Computed values

r2SCAN and r2SCAN+rVV10 predicts that C16H12Ag2N8 in P-1 has an electronic permittivity of 3.02, an ionic permittivity of 0.91, a refractive index of 1.74, a birefringence of 0.325, a reflectance below the gap of 0.073 and an electronic polarisability of 40.6 Å³ per formula unit.
DFT-r2SCAN gives olivine-type Mn2SiS4 in Pnma (at 600 K) a frequency below which heat is carried (50%) of 45 cm-1 and a frequency below which heat is carried (90%) of 125 cm-1.